DFT results

formula	symmetry	case	theory	remark	photoluminescence linewidth at 0 K for recombination of a conduction-band electron with the defect in charge state +1 [eV]
monoclinic HfO2	P21/c	interstitial H next to interstitial N, net spin 1 μB at charge +1 and 0 μB at charge 0, in a metastable form at charge +1	hybrid DFT (HSE06)	one charge is never the lowest (negative U); such values missed their lab check	0.53